V3Pd22In7 (space group Cmmm, #65) / DFT (r2SCAN) / ρ_calc: 10.83 g/cc / energy relative to competing phases: 31 meV/atom / crystal binding energy relative to isolated atoms: 4.23 eV/atom / electronic density of states at the Fermi level N(EF): 0.49 per eV per atom
ScZrC (space group P4/nmm, #129) / DFT (r2SCAN) / ρ_calc: 4.81 g/cc / energy relative to competing phases: 39 meV/atom / crystal binding energy relative to isolated atoms: 6.43 eV/atom / electronic density of states at the Fermi level N(EF): 0.41 per eV per atom
Sr16Ti15PoO48 (space group R-3) / DFT (r2SCAN) / ρ_calc: 5.29 g/cc / energy relative to competing phases: 18 meV/atom / crystal binding energy relative to isolated atoms: 6.31 eV/atom
KSc17Se25 (space group Cm, #8) / DFT (r2SCAN) / ρ_calc: 4.07 g/cc / energy relative to competing phases: 39 meV/atom / crystal binding energy relative to isolated atoms: 5.00 eV/atom / electronic density of states at the Fermi level N(EF): 0.21 per eV per atom